First-principles data

ordered Mg0.5Zn0.5Sb2 (F222, No. 22) was studied in r²SCAN+rVV10, where its calculated energy gap equals 0.78 eV.